r2SCAN run on V_O in a TiN(001)-electrode stack of amorphous Al2O3, N = 8.6×10¹³ cm⁻², a-Al2O3 site coordinated to 3 Al, 5.4 Å from the electrode's outermost plane at interface 1 (remark: one site in one model; includes a wider rearrangement of the stack; a lone defect's would differ; not checked against measurements) finished: energy to scavenge this O into the electrode by exchange with an inner N, which moves towards or into the interface (ΔE < 0 favourable) = 4.91 eV
rev-vdW-DF2 run on elementary step CCHCHCHO* + * → CHCHCHC* + O* on Pt(111) (remark: this method missed its lab check) finished: forward activation barrier from the adsorbed reactant = 1.57 eV
HSE06 run on ZrSiO4 (I41/amd), Ga interstitial defect, at the lowest point of the migration energy curve (remark: not checked against measurements) finished: lowest diagonal component of the elastic dipole tensor in its principal axes, for charge state +3 and a Fermi level at the valence band edge (positive if it swells the crystal) = 11.5 eV, middle principal elastic dipole moment at charge +3, Fermi level at VBM (sign convention: positive expands the crystal) = 13.1 eV, elastic dipole tensor, max. principal value (q = +3, EF at VBM, > 0 for expansion) = 21.8 eV
r2SCAN on r2SCAN+rVV10 geometries run on hydrogenated amorphous silicon, with 10% H (modelled as H12Si108), reaction Si-Si + HCl → Si-Cl + H-Si of one molecule with one Si-Si bond, at one 2.37 Å bond picked as typical, with the attacked Si bonded to 4 Si, and the leaving Si to 4 Si at angles of 90°, 96° and 116° to the bond (remark: the same calculation in r2SCAN+rVV10 missed its lab check on reaction energies; a learned potential made the glass; some cells of the glass have a lower form; the molecule splits at another bond first) finished: ΔrE relative to the infinitely separated molecule and glass, negative if exoergic = 1.37 eV
PBEsol on HSE06 geometries run on HfO2 (Pca21), La-on-Hf substitution, charge +1, spin 1, about C1 symmetry, nucleus: La with 8 O at 2.28 to 3.03 Å, part of the defect, 4.7 Å from the atom with the most spin (remark: a lower, rearranged state exists; the defect's images may have set the spin's place; the electron may be partly the host's own) finished: net spin within the atom's Voronoi cell = 0.051 electrons
optB88-vdW//rev-vdW-DF2 run on Ir(100) with adsorbed SiH (remark: the same calculation in rev-vdW-DF2 missed its lab check) finished: reaction energy of formation from gaseous SiH4 and gaseous H2 = -2.81 eV
G0W0@ωB97X-D3(BJ)//ωB97X-D3(BJ) run on gaseous Y(OH)(OEt)2, name: diethoxo(hydroxo)yttrium (remark: not checked against measurements) finished: ionization energy of occupied level 1, counted from the highest, degenerate levels grouped = 9.7 eV, ionization energy of occupied level 2, counted from the highest, degenerate levels grouped = 10.0 eV, ionization energy of occupied level 3, counted from the highest, degenerate levels grouped = 10.9 eV, ionization energy of occupied level 4, counted from the highest, degenerate levels grouped = 13.0 eV, ionization energy of occupied level 5, counted from the highest, degenerate levels grouped = 13.7 eV, ionization energy of occupied level 6, counted from the highest, degenerate levels grouped = 15.0 eV
RPBE//rev-vdW-DF2 run on reaction ScCp2Cl* → Sc(cyclo[CCHCHCHCH])CpCl* + H* on Al/Sc-terminated Al3Sc(111) precovered with 2.5 (Cp) per nm², 2.03 nm² surface supercell (remark: the surface itself rearranges) finished: difference in gas-referenced transition-state energy between the covered and clean surfaces (covered − clean) = 1.24 eV
ωB97M-V/SMD//B3LYP-D4 run on the second transition state in the aqueous cleavage of the Si-Si bond of SiH2(SiH3)-SiH3 (a cluster model of silicon) by HF, 1 further explicit water, etchant at 1 mol/L, associative path; at this point: Si-Si breaks and H transfer finished: Si-Si Wiberg bond order (bond to the leaving group) = 0.53, IAO charge on the central Si atom = 0.70 e, IAO partial charge of the leaving silicon atom = -0.05 e
r2SCAN+rVV10 run on HfO2, tetragonal, S.G. P42/nmc, cation sites 3.12% Sr and 3.12% W, σ = 0, single SQS configuration, Hf30SrWO64 (remark: the tetragonal cell is distorted, and is tetragonal only on average) finished: volume per cation site = 33.43 Å³
HSE06 on r2SCAN geometries run on c-SrTiO3:H (Pm-3m) with H_O on 4.17% of O sites, 2.1×10²¹ cm⁻³, periodic neutral impurities, r2SCAN lattice of the undoped host, spin-orbit coupling neglected (remark: this method missed its lab check) finished: Fermi level with the valence band maximum set to zero = 3.770 eV, optical effective mass of electrons m*_opt = 0.874 m0, ħω_p = 1.82 eV
r2SCAN+rVV10 run on unsupported (111) nanosheet comprising 6 cationic layers of orthorhombic Pca21-Hf0.5Zr0.5O2, polar axis c, Hf and Zr in alternate planes, with 1 × (OH⁻ added on the positive face and H⁺ added on the negative face), doped with 1 La for Hf and 1 interstitial H per 45 Å² cell, dopants in the outermost cation layer at the polarization's negative face (remark: not checked against measurements) finished: mean bond-vector displacement upon doping in cation plane 1, counted from the positive polarization face = 0.00 Å, mean bond-vector displacement upon doping in cation plane 2, counted from the positive polarization face = 0.00 Å, mean bond-vector displacement upon doping in cation plane 3, counted from the positive polarization face = 0.00 Å, mean bond-vector displacement upon doping in cation plane 4, counted from the positive polarization face = 0.01 Å, mean bond-vector displacement upon doping in cation plane 5, counted from the positive polarization face = 0.08 Å, mean bond-vector displacement upon doping in cation plane 6, counted from the positive polarization face = 0.35 Å
HSE06 on r2SCAN geometries run on amorphous Ga-Zn oxide (Ga:Zn = 2:1), O atom (bonded to 2 Ga and 2 Zn; 2.74 Å from the defect) at an O vacancy holding one H (charge -1; as H on metal; the missing O was bonded to 3 Ga; nearest metals Ga at 1.7 Å, Ga at 1.8 Å, Ga at 2.2 Å, Zn at 2.9 Å and Ga at 3.1 Å) (remark: such values missed their lab check; a learned potential made the glass; metals trap two of the electrons) finished: C_Q (e²qQ/h) of ¹⁷O = 2.62 MHz
LAK on r2SCAN geometries run on gallium zinc oxide (amorphous, 5 Ga per 1 Zn), O atom (bonded to 3 Ga; 3.05 Å from the defect) at an O vacancy (charge 0; the missing O was bonded to 3 Ga; nearest metals Ga at 1.6 Å, Ga at 1.7 Å, Ga at 2.3 Å, Ga at 3.2 Å and Ga at 3.3 Å) (remark: such values missed their lab check; a learned potential made the glass; includes a lasting rearrangement of the glass) finished: C_Q (e²qQ/h) of ¹⁷O = 5.75 MHz
PBEsol run on α-cristobalite SiO2(101) with 4.9 single silanols per nm², band of the torsion of OH bonded to Si (mixed with the torsion of OH bonded to B; one mode per cell) at the reacting site before the step B-O-H* + HfCl4 → B-O-HfCl3* + HCl (earlier: BCl3 binds at O-H and loses Cl as HCl, then H2O replaces the grafted group's Cl with OH, releasing HCl (twice)), 1.6 nm² cell (remark: not checked against measurements; rough, from few k-points) finished: IIR per cell (in-plane, x + y) = 73 km/mol
DD-PBE0 on r2SCAN geometries run on an extra Ir atom in amorphous Na2Si2O5, mean over cells' lowest sites (remark: not checked against measurements; a learned potential made the glass; an electronic state is unsure) finished: (3+/2+) charge transition level above the VBM = 2.78 eV, (2+/1+) charge transition level above the VBM = 4.71 eV
HSE06 ΔSCF on r2SCAN+rVV10 geometries run on hydroxylated monoclinic ZrO2(-111), with 4.5 bridging OH per nm², Cl atom (bonded to 2 F, and to O of the surface) of intact adsorbed ClF3, coverage 0.75 per nm² (remark: not checked against measurements; at best metastable, as a reacted form is lower; less sure, as electrons probably drifted into a level that the hole pulls down) finished: Cl 2p3/2 XPS peak shift in binding energy, referenced to Cl with 3 bonded F neighbours in ClF3 vapour = -4.27 eV
r2SCAN run on ZrC (Fm-3m), Pd on C's site finished: Bader charge on Pd = -1.24 e, local magnetic moment on Pd = 0 Bohr magnetons, relaxation volume = 14.7 Å³, minimum Pd-Zr distance = 2.56 Å
PBE0-D3(BJ)/SMD//B3LYP-D4 with 12 explicit outer waters run on displacement of 2 H2O from [Ge(H2O)4]²⁺(aq) by C2H4NO2⁻(aq) to form [Ge(C2H5NO2)(OH)(H2O)]⁺(aq), ligand, in any protonation state: glycinate (remark: the same calculation in ωB97M-V/SMD missed its lab check; the method's mean absolute error on like measurements is 3.3 log units) finished: log10 K_assoc at T = 25 °C = 12.7
LAK on r2SCAN geometries run on indium zinc oxide (amorphous, 1 In per 5 Zn), O atom (bonded to 2 In and 2 Zn; 2.32 Å from the defect) at interstitial H (charge -1; as a hydroxyl; nearest metals Zn at 2.3 Å, Zn at 2.3 Å, Zn at 2.6 Å, In at 2.6 Å and In at 2.6 Å) (remark: such values missed their lab check; a learned potential made the glass; metals trap two of the electrons, and in HSE06 such forms are almost never as stable as charge +1) finished: C_Q (e²qQ/h) of ¹⁷O = 2.09 MHz
RPBE//rev-vdW-DF2 run on Rh(C2H4)2(acac) adsorbed on Rh(111) precovered with 1.3 acac per nm², 1.57 nm² cell, acac: acetylacetonate (remark: the same calculation in rev-vdW-DF2 missed its lab check on clean surfaces; it may split as it lands) finished: weakening of adsorption relative to the clean surface (positive if weaker) = 0.59 eV
HSE06 run on N_i near the a-Al2O3/a-InGa3Zn2O8 interface, 0.7 Å into the amorphous InGa3Zn2O8 from interface 2, bonded to 1 In + 2 O at charge +3, bonded to 1 Ga + 1 O + 2 Zn at charge -1 (remark: one site in one model; includes a wider rearrangement of the stack; not converged with the cell's size; this method missed its lab check; includes rebonding) finished: vertical charge transition level above the VBM of amorphous InGa3Zn2O8 (charge +3 → +2) = 3.25 eV, relaxation energy after the vertical transition from charge +3 to +2 = 1.52 eV, ΔQ (+3/+2) = 15.4 amu^½ Å
LAK on r2SCAN geometries run on bulk GaSb (F-43m) in which S substitutes for 6.25% of the Sb (N_S = 1.1×10²¹ cm⁻³), neutral dopants in a periodic supercell, lattice constants fixed at the undoped r2SCAN+rVV10 values, without SOC (remark: not checked against measurements) finished: impurity scattering potential for electrons (rms matrix element times cell volume) at q = 1.03 Å⁻¹ and 0.17 eV from the conduction band edge = 98 eV Å³
ωB97X-D3(BJ) run on gas-phase proton-transfer reaction Rh(CH2CHCH2)(CO)2 + CH3SH → Rh(CH3S)(CO)2 + CH3CHCH2 finished: ΔrS(298 K, 1 bar) = 9.0 J/(mol K), ΔZPE of reaction = 3.7 kJ/mol